{"compound": "Y7Au2Te2", "space_group": "Imm2", "method": "r2SCAN meta-GGA", "lattice constant a [Å]": 4.060, "lattice constant b [Å]": 15.63, "lattice constant c [Å]": 9.783}
{"compound": "FeSb4", "space_group": "C2221", "method": "r2SCAN meta-GGA", "lattice constant a [Å]": 6.026, "lattice constant b [Å]": 12.19, "lattice constant c [Å]": 6.575}
{"compound": "NaLuO2", "space_group": "R-3m", "system": "(11-20) surface, 9.9 Å film", "method": "r2SCAN meta-GGA", "surface energy [J/m2]": 1.69}
{"compound": "BiIn2NiPd (11-20)", "space_group": "P3m1", "system": "4.5 Å film", "method": "r2SCAN+rVV10", "work function [eV]": 4.32}
{"compound": "MgSrBa2", "space_group": "P4/mmm", "system": "Pb_Mg defect, 1 in 8", "method": "GGA-PBEsol", "density of states within about 0.4 eV of the Fermi level [states/eV per atom]": 1.267}
{"compound": "Ta2Y2C3 (001)", "space_group": "C2/m", "system": "5.4 Å film", "method": "HSE12s", "work function [eV]": 3.93}
{"compound": "Ba5Ca", "space_group": "P-62m", "system": "(10-10) surface, 12.8 Å film", "method": "GGA-PBEsol", "remark": "doubtful: the cells may differ in a second way, such as a distortion that only some of them made, so their differences needn't come from the stated change", "surface energy [J/m2]": 0.40}
{"compound": "TaTlSe3", "space_group": "Pnma", "method": "HSE06 hybrid DFT", "theoretical smallest direct gap [eV]": 0.954}
{"compound": "Cd2Zn2SSe3", "space_group": "Amm2", "system": "neutral Zn vacancy (next to 4 Se), 32-atom cell, from the pure elements", "method": "r2SCAN+rVV10", "remark": "doubtful: it includes the strain energy of another functional's geometry", "defect formation energy [eV]": 3.76}
{"compound": "MgZnGa2Al2O8", "space_group": "Imm2", "system": "neutral H interstitial, 28-atom cell", "method": "LAK", "net spin moment of the cell [μB]": 1, "largest spin moment on one atom [μB]": 0.338}
{"compound": "Mo2W2Ta3", "space_group": "P-1", "method": "r2SCAN+rVV10", "density of states within about 0.2 eV of the Fermi level [states/eV per atom]": 0.578}
{"compound": "LaY3In2", "space_group": "Pmc21", "system": "(110) surface, 9.3 Å film", "method": "GGA-PBEsol", "density of states within about 0.2 eV of the Fermi level [states/eV per atom]": 1.051}
{"compound": "Rh4Co5", "space_group": "I4/mmm", "system": "(110) surface, 10.8 Å film", "method": "rMS-RPBEl", "work function [eV]": 4.62}
{"compound": "Ca2PF (010)", "space_group": "Pmmn", "system": "10.6 Å film", "method": "r2SCAN meta-GGA", "electron affinity [eV]": 1.94}
{"compound": "InPdTiMg", "space_group": "P4mm", "system": "Ti_In⁰ defect, 32-atom cell, from the pure elements", "method": "GGA-PBEsol", "defect formation energy [eV]": 0.24}
{"compound": "Hg6PbCdSe8", "space_group": "Pm", "method": "GGA-PBEsol", "volume [Å³/atom]": 30.0}